2×1-reconstructed silicon (001) surface passivated with hydrogen, reaction GeH3SiH3(g) + H* → SiH3* + GeH4(g) (exchange with a surface group; the molecule's Si atom gives one of its own H atoms to the leaving group, and takes the surface's) at a surface Ge atom next to Si, 2.36 nm² surface cell | HSE06-D3(BJ)//r2SCAN+rVV10 (remark: not checked against measurements) | activation barrier (from the adsorbed state): 2.03 eV | transition-state energy (relative to the separated reactants): 1.49 eV | reverse barrier (from the adsorbed products): 2.08 eV | overall barrier (largest rise from any state to a later one, desorption included): 2.03 eV
β-Si₃N₄(0001) passivated by 6.0 NH₂ and 6.0 NH per nm², etch step (*N)2(*NH)SiF + HF(g) + HF(g) → (*N)(*NH)SiF2 + *NH + HF(g) (HF breaking the Si-N back bond (to *N), with a second HF as the proton's relay), surface unit cell of 1.50 nm² | ωB97M-V//r2SCAN+rVV10 (remark: r2SCAN+rVV10 missed its lab check on barriers; a barrierless path may exist; a higher saddle may lie on the way; the saddle covers only part of the step) | activation barrier (from the adsorbed state): 1.44 eV | transition-state energy (relative to the separated reactants): -0.01 eV | reverse barrier (from the adsorbed products): 0.22 eV
H-covered Si(001)-2×1, strained by +3.0% in its plane, reaction H* + H* → H2(g) (recombinative desorption; both atoms leave one Si atom) with both atoms from the first of two neighbouring top atoms that aren't dimerised (SiH-H and SiH-H), 2.51 nm² cell | ωB97M-V//r2SCAN+rVV10 with a CCSD(T) cluster correction (remark: r2SCAN+rVV10 missed its lab check on barriers; the saddle may be that of another motion) | activation barrier (largest rise from a minimum to a saddle): 2.14 eV | reverse barrier (largest rise from a minimum to a saddle): 0.03 eV
amorphous-phase As₂Se₃, reaction As-As + HCl → As-Cl + H-As of one molecule with one As-As bond, at the bond with the lowest-energy activated complex found | PBE0-D3(BJ) on r2SCAN+rVV10 geometries (remark: barely checked against measurements; a learned potential made the glass; probably about 0.2 eV too low, to judge by coupled cluster on molecules; a higher saddle may lie on the way) | activation barrier (from the molecule's lowest state beside the bond): 1.11 eV